Computed values

Formula & Space group & Case & Method & Result \\
\hline
Cs$_{2}$Po$_{5}$ & #12 & (0 0 1) face, 5.3 Å film & DFT-r2SCAN & mean distance to the nearest neighbour 3.259 Å; distance between the film's outermost nuclei 3.625 Å; shortest distance between two atoms 2.956 Å \\
Si & #11 & (0 1 0) face, 11.5 Å film, hydrogen-capped & DFT-PBEsol & ionization potential 4.83 eV \\